Calculated properties

Calculations on an ordered alloy with Si on 1 of 2 Ge sites in Ge in Fd-3m (neutral GeSi cell of symmetry F-43m, in shear on (111) along [11-2], other stresses relaxed) with r2SCAN yield a separation of the germanium–silicon neighbours most extended by the load when sheared to 17.5% strain of 2.441 Å, a separation of the germanium–silicon neighbours most extended by the load when sheared to 21% strain of 2.447 Å, a separation of the germanium–silicon neighbours most extended by the load when sheared to 24.5% strain of 2.452 Å, a separation of the germanium–silicon neighbours most extended by the load when sheared to 28% strain of 2.457 Å, a separation of the germanium–silicon neighbours most extended by the load when sheared to 31.5% strain of 2.464 Å and a separation of the germanium–silicon neighbours most extended by the load when sheared to 35% strain of 2.471 Å.